compound & symmetry & case & method & remark & result \\
\hline
orthorhombic SBT & Cmc21 & tantalum-site boron (B(Ta)) & HSE06 & this charge state isn't settled & distance from the B atom to its nearest neighbour, O (charge +4) 1.38 Å; displacement of the B atom from the lattice site (charge +4) 1.08 Å; distance from the B atom to its nearest neighbour, O (charge +3) 1.37 Å; displacement of the B atom from the lattice site (charge +3) 1.23 Å; distance from the B atom to its nearest neighbour, O (charge +2) 1.38 Å; displacement of the B atom from the lattice site (charge +2) 1.16 Å \\
B-O bond cleavage in the borosilicate glass cluster model B(OH)F-OSi(OH)3 by HF together with HCl in aqueous solution & - & 3 further explicit waters, etchant at 1 mol/L, its parts already together, associative path & PBE0-D3(BJ)/SMD//B3LYP-D4 & this method missed its lab check; rough, as its top isn't a saddle & Gibbs energy barrier at 25 °C (largest rise from the reactants or any minimum reached first, even off the path) 34.8 kJ/mol; log10 of the Eyring rate per bond in s⁻¹ (25 °C, 1 mol/L of preassociated etchant) 6.7 \\
Si0.5Ge0.5(100)-(2×1), with one Cl on each dimer atom & - & one impact of a neutral 35 eV Ar atom, incident along the normal, aimed at a point 0.1 Å from the highest atom, which is Cl, on a line that passes 0.10 Å from Cl 2.0 Å above the top and 0.75 Å from Ge at the top, slab at 0 K, depths below the host's highest atom, negative above it & r2SCAN molecular dynamics & one trajectory, not a mean & kinetic energy of the slab (at 1 fs) 0.00 eV; kinetic energy of the slab (at 6 fs) 0.00 eV; kinetic energy of the slab (at 11 fs) 0.01 eV; kinetic energy of the slab (at 16.2 fs) 0.43 eV; kinetic energy of the slab (at 21.4 fs) 6.49 eV; kinetic energy of the slab (at 25.9 fs) 17.60 eV \\
transition state of the gas-phase ligand exchange Ni(EtCp)2 + Al(CH3)3 → Ni(EtCp)(CH3) + Al(EtCp)(CH3)2 & - & triplet path, step 1 of 2 & ωB97X-D3(BJ) & - & Ni-C distance (bond that the reaction breaks) 2.12 Å; Ni-C Mayer bond order (bond that the reaction breaks) 1.35; Al-C distance (bond that the reaction breaks) 1.99 Å; Al-C Mayer bond order (bond that the reaction breaks) 1.01; Ni-C distance (bond that the reaction forms) 2.95 Å; Ni-C Mayer bond order (bond that the reaction forms) 0.08 \\
nickel monosilicide & Pnma & Be in solid solution, rich limits set by the pure elements or spontaneous vacancies, ignoring other compounds & r2SCAN & this method missed its lab check & equilibrium activation energy of diffusion by Si vacancies, from its most stable site (Ni-rich) 1.75 eV; equilibrium activation energy of diffusion by Si vacancies, from its most stable site (Si-rich) 2.69 eV \\
wurtzite cadmium(II) sulfide & P63mc & platinum interstitial defect (Pt(i)) & HSE06 & a lower state may be missing; a further charge may be stable; this method missed its lab check & highest stable charge 2 e; lowest stable charge 0.00 e \\
Q³ α-cristobalite SiO2(101) surface (4.9 SiOH nm⁻²) & - & band of the bend of OH bonded to La (one mode per cell) at the reacting site before the step La-O-H* + HfCl4 → La-O-HfCl3* + HCl (earlier: LaCp3 binds at O-H and loses Cp as CpH, then H2O replaces the grafted group's Cp with OH, releasing CpH (twice)), 1.6 nm² cell & r2SCAN+rVV10 & not checked against measurements; other bonds also changed, which the equation doesn't show; less sure, as it couples to atoms that were held & infrared intensity (per cell, field normal to the surface) 0.0 km/mol \\
gallium(III) nitride & - & gallium-site zinc paired with gallium-site boron (Zn(Ga)–B(Ga)), charge 0, spin 1/2, about C1 symmetry, nucleus: N with 4 Ga at 1.94 to 1.96 Å, 2.98 Å from the atom with the most spin & PBEsol on HSE06 geometries & - & isotropic ¹⁴N hyperfine coupling a 4.38 MHz; axial ¹⁴N hyperfine coupling b (A∥ = a + 2b) 3.41 MHz; quadrupole coupling eQVzz/h of ¹⁴N -0.19 MHz; net spin on the atom (in its Voronoi cell) 0.065 electrons \\
amorphous phase of In-Ga-Zn-O with 5:1:6 cation stoichiometry & - & In atom (bonded to 5 O at 2.05 to 2.40 Å), defect-free, quenched sample 7 & HSE06 on r2SCAN geometries & such values missed their lab check, which had only other elements; a learned potential made the glass & quadrupole coupling C_Q of ¹¹⁵In -182 MHz \\
gallium(III) arsenide & F-43m & N substituting for As at the Ga core of the full 60° dislocation, Burgers vector 1/2⟨110⟩, line along ⟨110⟩, glide plane (111), core structure: glide set, with a 5/7 ring and a single period, one defect per 16.0 Å of line & r2SCAN & this method missed its lab check in Si & binding energy to the dislocation (positive if they attract, charge 0) 0.99 eV \\
gaseous nitrogen trifluoride (NF3) & - & N atom (bonded to 3 F), isolated molecule & all-electron r2SCAN ΔSCF on r2SCAN+rVV10 geometries & - & core-level N 1s binding-energy shift (relative to N bonded to 3 H in gaseous NH3) 8.73 eV \\
Si(111), with one Cl on each top Si atom & - & surface Si atom (bonded to 3 Si, and to C of the adsorbate; 2.0 Å below the adsorbate-free surface's top heavy atom) beside reacted AlMe2(OiPr) (split into C4H10AlClO (with Cl from the slab, with no bond to the surface) and CH3 (on Si)), coverage 0.87 per nm² & PBEsol ΔSCF on r2SCAN+rVV10 geometries & its lab check passed, but had no case like this; other products may be lower & core-level Si 2p3/2 binding energy (from the vacuum level of the adsorbate-free surface, calibrated to one measured line) 105.14 eV; core-level Si 2p3/2 binding-energy shift (relative to the substrate's own line) 0.01 eV \\
amorphous phase of In-Ga-Zn-O with 1:4:1 cation stoichiometry & - & Zn atom (bonded to 5 O; 3.81 Å from the defect) at an O vacancy holding two H (charge +2; as one H on metal and a hydroxyl; the missing O was bonded to 3 Ga and 1 Zn; nearest metals Ga at 1.8 Å, Ga at 2.0 Å, Ga at 2.4 Å, Zn at 2.7 Å and Ga at 3.5 Å) & r2SCAN & such values missed their lab check; a learned potential made the glass; the sign means little, as η is near 1 & quadrupole coupling C_Q of ⁶⁷Zn -10.9 MHz; field-gradient asymmetry η 0.90 \\
decomposition of HCHO* into CH2* and O* over Ir(111) with MeCp preadsorbed at 1.9 × 10¹⁴ cm⁻² & - & 1.61 nm² cell & optB88-vdW//rev-vdW-DF2 & the same calculation in rev-vdW-DF2 missed its lab check on clean surfaces' barriers; the clean surface's cell may differ in width & energy of the transition state less that on the clean surface, both relative to the gas 0.07 eV \\
Ge(100)-(2×1) slab fully H-capped at the dimers, one H per dimer atom & - & etch step Br(g) → Br (on its neighbour Ge), with none of the surface's bonds parted (the first reaction of Br• near the Ge-Ge back bond of (*Ge)GeBr3; once the site has reacted with 2 HBr), 1.28 nm² cell & r2SCAN+rVV10 & its electronic state is in doubt & length of the new Ge-Br bond in the product 2.73 Å \\
h-boron nitride & - & nitrogen-site oxygen paired with nitrogen on the boron site (O(N)–N(B)), at the measured lattice, charge 0, Cs symmetry & RPBE & - & mean distance from O to 2 B neighbours (for the defect's O) 1.389 Å; mean distance from N to 2 N neighbours (for the defect's N) 1.408 Å \\
Mo(110) (clean surface) & - & surface Mo atom (bonded to H and 10 Mo, and to 2 C of the adsorbate; 0.1 Å above the adsorbate-free surface's top heavy atom) beside intact adsorbed (2,4-dimethylpentadienyl)(ethylcyclopentadienyl)ruthenium, coverage 0.89 per nm² & RPBE ΔSCF on r2SCAN+rVV10 geometries & its lab check passed, but had no case like this; partly dissociated, with a bond stretched by over 18% & core-level Mo 3d5/2 binding energy (from the Fermi level, calibrated to one measured line) 227.90 eV; core-level Mo 3d5/2 binding-energy shift (relative to the substrate's own line) 0.00 eV \\
ordered Hf0.5Zr0.5O2 & Pc & zirconium-site yttrium paired with hafnium-site tantalum (Y(Zr)–Ta(Hf)), an ordered alloy, in its lowest form at each charge & HSE06 & not checked against measurements & transition level above valence band (0/-1) 4.79 eV; pressure coefficient of the transition level's height above the valence band (0/-1) 12 meV/GPa; pressure coefficient of the transition level's depth below the conduction band (0/-1) -1 meV/GPa \\
F/a-HfO2 at 6.7 F atoms nm⁻² & - & C atom (bonded to 3 H and Ga; C-Ga 1.94 Å) of intact adsorbed GaMe3, coverage 0.84 per nm² & r2SCAN on r2SCAN+rVV10 geometries & one small patch, and a learned potential made the glass; the surface is metastable, as it has a lower form & Bader charge of C (ground state) -0.42 e; Bader charge of C (with the core hole, counting its charge) -1.22 e; adsorbate's gain of Bader electrons with the core hole (which overstates the charge transfer) 0.12 \\
gas-phase dissociative ionization e⁻ + PGMEA → CH3OCH2CH(CH3)OCO + CH3⁺ + 2 e⁻ & - & parent molecule: 1-methoxy-2-propyl acetate & CCSD(T)//ωB97X-D3(BJ) & - & thermochemical threshold energy at 0 K 13.80 eV \\
the reaction MoP* → Mo* + P* on Mo/N-terminated β-Mo2N(001) & - & - & rev-vdW-DF2 & - & Mo-P distance in the transition state (breaking bond) 2.89 Å; magnitude of the transition state's imaginary frequency (rigid slab) 18 cm-1; net Bader charge on the adsorbate in the transition state -0.45 e; zero-point correction to the forward barrier -0.02 eV \\
an adlayer of C2H5 on Al/Ru-terminated RuAl(110) & - & 1.01 nm² cell & rev-vdW-DF2 & not checked against measurements; a forced packing, past saturation & mean formation energy per adsorbate (9.9 per nm², against CH4(g) and H2(g)) 1.99 eV \\
ordered Ga0.25Al0.75P & P-43m & aluminum-site ruthenium (Ru(Al)), an ordered alloy, with the pure elements as reservoirs & r2SCAN with HSE06 band edges & not checked against measurements & formation energy with Fermi level in mid gap 2.60 eV; most stable charge with Fermi level in mid gap 1 e \\
diplatinum silicide & I4/mmm & suspended (001)-oriented film, 1.29 nm in thickness,, 9 atomic layers, both faces Si-terminated, 300 K, current along [010] & PBEsol on rescaled r2SCAN geometries & not checked against measurements & ballistic conductance per width (Fermi level shifted by -0.2 eV) 8.42 G₀/nm; ballistic conductance per width (Fermi level shifted by -0.1 eV) 8.23 G₀/nm; ballistic conductance per width (Fermi level shifted by +0.1 eV) 6.01 G₀/nm; ballistic conductance per width (Fermi level shifted by +0.2 eV) 6.13 G₀/nm \\